Computed values

r²SCAN+rVV10 on rev-vdW-DF2 geometries run on bare W(110), ordered monolayer of the carboxylic acid C3H6O2 (R-COOH → RCOO* + ½ H2, R = ethyl), 3.54 molecules per nm², 1 per cell (remark: not checked against measurements) finished: surface work function prior to functionalisation = 5.01 eV
r2SCAN run on a-In-Zn-O (cation ratio In:Zn = 1:5), Zn atom (bonded to 4 O; 2.93 Å from the defect) at an O vacancy holding two H (charge 0; as two H on metals; the missing O was bonded to 1 In and 3 Zn; nearest metals Zn at 2.0 Å, Zn at 2.1 Å, In at 2.4 Å, Zn at 2.6 Å and Zn at 2.6 Å) (remark: such values missed their lab check; a learned potential made the glass) finished: zinc-67 quadrupolar coupling C_Q = 16.5 MHz, electric-field-gradient (EFG) asymmetry η = 0.83
DD-r²SCAN + one-dimensional multiphonon theory with HSE06 coupling run on monoclinic ZrO2 in P21/c, W on Zr's site, net spin 0 μB at charge +2 and 1 μB at charge +1 (remark: other routes probably dominate; such values missed their lab check badly, and real capture can be far faster) finished: electron capture cross section by direct multiphonon emission at room temperature for the defect in charge state +2 = 2.5e-20 cm²
DD-PBE0 on HSE06 geometries run on wurtzite GaN, iron–vacancy defect pair (Fe_Ga–V_N), charge +3, spin 5/2, about C3v symmetry, nucleus: Fe with 4 N at 1.90 to 2.33 Å and 3 Ga at 2.71 Å, part of the defect and with the most spin (remark: transition-metal guests' couplings missed their lab check; the orbital term is left out, and may be large) finished: ⁵⁷Fe Fermi contact coupling = -3.42 MHz, axial component T of the ⁵⁷Fe hyperfine tensor (A∥ = a_iso + 2T) = -0.32 MHz
r²SCAN+rVV10 run on atomic F adsorbed on dried amorphous SiO2, with strained, exposed Si and 1.4 free OH per nm², coverage 0.69 per nm² (remark: this method missed its lab check; one small patch, and a learned potential made the glass; the surface is metastable, as it has a lower form) finished: E_ads (negative for stable adsorption) = -3.13 eV, adsorption energy with respect to 1/2 F2(g) = -2.27 eV
r2SCAN run on amorphous Ga-Zn oxide (Ga:Zn = 1:5), Ga atom (bonded to 4 O; 3.05 Å from the defect) at interstitial H (charge -1; as a hydroxyl; nearest metals Zn at 2.2 Å, Ga at 2.3 Å, Zn at 2.5 Å, Zn at 2.6 Å and Zn at 2.7 Å) (remark: not checked against measurements; a learned potential made the glass; metals trap two of the electrons, and in HSE06 such forms are almost never as stable as charge +1; includes a lasting rearrangement of the glass; without the cell's charged background, about 0.2 eV higher per unit of positive charge; with the core hole its sign may differ) finished: Ga 1s XPS binding energy shift (initial-state approximation) referenced to the mean of all Ga sites in the defect-free film = -0.07 eV, initial-state ΔBE(Ga 1s) vs. the same atom without the defect = 0.23 eV
harmonic transition-state theory on optB88-vdW//rev-vdW-DF2 run on splitting of SiH3OC(CH3)(CHC(CH3)(O))* on Rh(111) into co-product adsorbates acetylacetonate (acac*) and SiH3*, acac: acetylacetonate (remark: the same calculation in rev-vdW-DF2 missed its lab check on barriers; the barrier may be far too high, as the path may not begin at the reactant's lowest pose; it probably has a faster way to split; no saddle was found on the path; a reactant or product has no intact minimum; further bonds break past the saddle) finished: log10 of the reaction probability per gas-surface collision at 300 °C = 0.0
RPBE//rev-vdW-DF2 run on loss of one H atom from adsorbed CHCHCCH to the Ru(10-15) surface, leaving CHCHCC* and H* finished: activation barrier relative to the adsorbed reactant = 0.43 eV
r²SCAN-D4//ωB97X-D3(BJ) run on the gas-phase dissociation RuO2Cl2 → RuOCl2 + O (remark: not checked against measurements; a ground state's spin is unsure) finished: energy required to break the bond at T = 0 K = 4.24 eV
HSE06 on r²SCAN geometries run on amorphous In-Ga-Zn oxide (In:Ga:Zn = 1:2:1), O atom (neighbours Zn at 2.10 Å (which has 4 O), In at 2.13 Å (6 O), In at 2.17 Å (4 O), In at 2.18 Å (6 O); 3.39 Å from the defect) at an O vacancy (charge +1; the missing O was bonded to 1 In and 2 Zn; nearest metals Zn at 1.8 Å, In at 1.8 Å, Zn at 1.9 Å, Ga at 3.5 Å and Ga at 3.7 Å) (remark: a learned potential made the glass; this form is never the stable one in HSE06) finished: l = 0 component of the spin population in the atom's PAW augmentation sphere = 0.008 electrons, p-orbital spin population in the atom's PAW sphere = 0.055 electrons
RPBE run on interstitial B at the Σ11 (113)[1-10] symmetric tilt grain boundary in fluorite CoSi2, one solute atom per 0.94 nm² (remark: not checked against measurements; the fracture surfaces are metastable) finished: Rice-Wang ΔW_sep per solute, most favorable free-surface site on either side of the fracture (< 0 embrittling) = -0.40 eV
RPBE//r²SCAN+rVV10 run on bare Pt(111), MoOCl4 adsorbed, 1.07 nm² cell (remark: not checked against measurements; its electronic state is in doubt) finished: molecular E_ads, negative for exothermic adsorption = 0.22 eV
r2SCAN run on NiSi in #62, free-standing (001) nanofilm (thickness 3.06 nm), 44 atomic layers, both faces Si-terminated and cut 0.59 Å above the next Ni layer, 300 K, current along [010], by projection on atomic spheres (remark: a slightly lower magnetic state may exist) finished: proportion of the total ballistic conductance G_bal in atomic plane 7 from the top (a plane of nickel) = 3.5 %, proportion of the total ballistic conductance G_bal in atomic plane 8 from the top (a plane of silicon) = 0.9 %, proportion of the total ballistic conductance G_bal in atomic plane 9 from the top (a plane of silicon) = 0.8 %, proportion of the total ballistic conductance G_bal in atomic plane 10 from the top (a plane of nickel) = 3.2 %, proportion of the total ballistic conductance G_bal in atomic plane 11 from the top (a plane of nickel) = 3.4 %, proportion of the total ballistic conductance G_bal in atomic plane 12 from the top (a plane of silicon) = 0.8 %
optB88-vdW//rev-vdW-DF2 run on Si2 adsorption on Ru/Si-terminated CsCl-type RuSi(110) (remark: the same calculation in rev-vdW-DF2 missed its lab check) finished: E_form using SiH4 gas and H2 gas as references = -0.19 eV
HISS run on wurtzite AlN in P63mc, Ru on Al's site, net spin 1 μB at charge +2 and 0 μB at charge +1 (remark: such values missed their lab check) finished: reorganization energy in charge state +2, from the optimized geometry of charge state +1 = 0.66 eV, Huang-Rhys parameter for charge state +2, from the relaxed geometry of charge state +1 = 8.8, ħω_eff, charge state q = +2, along the +2/+1 configuration coordinate = 66 meV, reorganization energy in charge state +1, from the optimized geometry of charge state +2 = 0.70 eV, Huang-Rhys parameter for charge state +1, from the relaxed geometry of charge state +2 = 9.2, ħω_eff, charge state q = +1, along the +2/+1 configuration coordinate = 67 meV
LAK on r²SCAN geometries run on In-Ga-Zn oxide (amorphous, 1:3:6 metal atomic ratio), O atom (bonded to 2 Ga and 2 Zn; 3.15 Å from the defect) at an O vacancy holding one H (charge -1; as H on metal; the missing O was bonded to 1 Ga and 2 Zn; nearest metals Ga at 1.5 Å, Zn at 1.7 Å, Zn at 1.8 Å, Zn at 2.7 Å and Ga at 3.3 Å) (remark: such values missed their lab check; a learned potential made the glass; metals trap two of the electrons, and in HSE06 such forms are almost never as stable as charge +1) finished: ¹⁷O QCC (C_Q) = 2.83 MHz
harmonic transition-state theory on r²SCAN+rVV10//rev-vdW-DF2 run on reaction Nb(CH3)2* + H* → Nb(CH3)* + CH4* on Si-terminated NbSi2(10-12) (remark: the same calculation in rev-vdW-DF2 missed its lab check on barriers; the surface itself rearranges; the saddle is only one stage's, and another may be higher; the path may not begin at the reactant's pose; DFT didn't follow the whole path) finished: log10(k_rev/s⁻¹) at 300 °C, per site at unit coverages = 1.0
r²SCAN+rVV10 run on bare molybdenum(110), reaction Mo(C6H6)2 → C12H11Mo* + H* (by C-H scission), 1.12 nm² cell (remark: crowded by its periodic images) finished: Bader net atomic charge of the reacting Mo at the saddle point = 0.22 e, Bader net atomic charge of the reacting C at the saddle point = -0.35 e, Bader net atomic charge of the reacting H at the saddle point = -0.13 e
r²SCAN+rVV10 run on NH2/NH-terminated amorphous Si3N4 (4.3 NH2/nm², 4.3 NH/nm²), PH3 adsorbed, 1.16 nm² cell (remark: one patch of a glass that a learned potential made; the slab has a lower form) finished: difference in cell dipole moment, after minus before adsorption (positive if its positive end points outward) = -0.08 e Å, shift in the adsorption energy due to zero-point vibrations = 0.05 eV, harmonic ΔS of adsorption at 250 °C and 1 bar = -125 J/(mol K)
PBEsol run on Ti at the coincidence interface of Mo(110) with TiN(001), one solute atom per 0.84 nm², matched at 12:10 surface cells, rotated by 26.2°, TiN strained by -1.9% and -4.1% (remark: not checked against measurements; an idealized interface, with no sites tried inside the TiN) finished: E_seg at the most favorable segregation site, relative to a substitutional site in bulk Mo (negative if bound) = -0.10 eV
r²SCAN+rVV10 run on single Ti atom on bicrystalline freestanding monolayer h-BN, 21.8° tilt boundary, 5-7 ring structure with N-N bonds, where it lands from below finished: Bader charge on the Ti atom = 0.40 e, Hirshfeld spin moment of Ti = 3.22 μB, total magnetization = 4 μB, distance of closest approach between Ti and N atoms = 2.39 angstrom, distance of closest approach between Ti and B atoms = 2.45 angstrom
r²SCAN-D4//PBE0-D3(BJ) run on gas-phase reaction Al(N(CH3)2)2(CH3) → Al(N(CH3)2)2 + CH3 (remark: not checked against measurements) finished: ΔH_rxn at 298 K = 323.9 kJ mol⁻¹
r²SCAN+rVV10 run on aniline adsorbed on Si(111), with one CH3 on each top Si atom, coverage 0.87 per nm², intact finished: shortest non-bonded adsorbate C to surface H distance = 2.87 angstrom
HSE06 on r²SCAN geometries run on In-Ga-Zn oxide (amorphous, 3:2:1 metal atomic ratio), Ga atom (bonded to 4 O at 1.80 to 1.91 Å), defect-free, quenched sample 2 (remark: such values missed their lab check; a learned potential made the glass) finished: ⁷¹Ga quadrupole coupling C_Q (eQV_zz/h) = -21.8 MHz
RPBE//rev-vdW-DF2 run on SiHN(CH3)2(a) → N(CH3)2(a) + SiH(a), CoSi(100), Co/Si termination (remark: not checked against measurements) finished: ΔrE for separately adsorbed species = 0.14 eV
ωB97M-V/SMD//B3LYP-D4 run on reaction Si(SiH3)F2-SiH3 + HF (Si-Si cleavage, aqueous, Si cluster model), no further explicit waters, etchant at 1 mol/L, direct path with no adduct (remark: this method missed its lab check) finished: gas-phase electronic component of the free-energy barrier at 25 °C = 127.5 kJ mol⁻¹, implicit solvation contribution to the free energy barrier at 25 °C = 7.7 kJ mol⁻¹, vibrational zero-point term in the activation Gibbs energy at T = 25 °C = -2.6 kJ mol⁻¹, thermal enthalpy correction to ΔG‡ (excluding ZPE) at 25 °C = -2.6 kJ mol⁻¹, contribution of the entropy of activation to ΔG‡ at 25 °C (−TΔS‡) = 34.1 kJ mol⁻¹
HSE06 on r²SCAN geometries run on amorphous In-Ga-Zn oxide (In:Ga:Zn = 2:1:1), O atom (bonded to 3 In and 1 Ga; 3.69 Å from the defect) at interstitial H (charge +1; as a hydroxyl; nearest metals Ga at 2.5 Å, In at 2.7 Å, In at 3.0 Å, In at 3.3 Å and Zn at 3.5 Å) (remark: such values missed their lab check; a learned potential made the glass) finished: ¹⁷O QCC (C_Q) = -3.13 MHz
DD-PBE0 on HSE06 geometries run on alpha-Al2O3 in R-3c, interstitial Cu, charge +2, spin 1/2, about Ci symmetry, nucleus: Al with 6 O at 1.82 to 2.07 Å, 3.7 Å from the atom with the most spin, mean of 4 alike (remark: the isotropic part lacks core polarization) finished: isotropic component of the aluminum-27 hyperfine interaction = 1.72 MHz, b(²⁷Al) = (A∥ − A_iso)/2 = 0.69 MHz
HSE06 run on a regular Al-O bond near the interface of Al2O3 on Ga-terminated GaAs(001), 1.2 Å into the amorphous Al2O3 from interface 1, the upper cation-terminated (001) face of GaAs against Al2O3, total charge 0, reaction: Al-O + H2 → Al-H + H-O (remark: one path at one site in one model; not checked against measurements) finished: activation energy of the forward reaction = 0.67 eV, activation energy of the reverse reaction = 0.23 eV, energy change of the reaction (products minus reactants) = 0.44 eV
r²SCAN+rVV10 run on F-covered InP(110) at a coverage of 10.9 F atoms/nm², starting from the clean surface, 1.47 nm² cell (remark: a rebuilt layer, which a real surface needn't reach; from a provisional projection) finished: mean ICOHP per F-P bond, added F with 1 P neighbors = -9.40 eV, ⟨ICOBI⟩(F–P), added F, CN_P = 1 = 0.64
rev-vdW-DF2 run on adsorbed MoOCl on Si-terminated tetragonal MoSi2(112) (remark: this method missed its lab check) finished: adsorption energy (negative values indicate binding) = -5.70 eV, formation energy w.r.t. Mo(s) + HCl(g) + H2O(g) + H2(g) = -2.25 eV
ωB97M-V/SMD//B3LYP-D4 run on Sn-O scission by HF(aq) in Sn(CH3)(OH)2-OSn(OH)2CH3 (Sn-oxo resist cluster model), 3 further explicit waters, etchant at 1 mol/L, a path on which the metal first binds the new group (remark: this method missed its lab check; the change with temperature is unreliable; the metal has fewer neighbors than in many solids, so may react far more easily than its film; the metal may hold too few waters; ωB97M-V's barriers on metals are below measured ones; forms with a further bridge, which can be much lower, were left out) finished: Gibbs free energy barrier at 80 °C (largest rise from the reactants or any preceding minimum) = 49.0 kJ mol⁻¹, log10 of the Eyring rate constant per bond (s⁻¹) at 80 °C and 1 M etchant = 5.6